Simulation summary

Formula; Symmetry; Case; Theory; Result
Al2Ga2Se3Te; P3m1; neutral Se vacancy defect (site 2 of 6), 48-atom cell; r2SCAN+D3(BJ); "calculated width of the largest electronic gap close to EF 0.385 eV; calculated energy gap between occupied and unoccupied states 0.385 eV"
LiAg3Cu2P2S8; C2; -; DFT-HSE06; mean atomic volume 19.8 Å³ per atom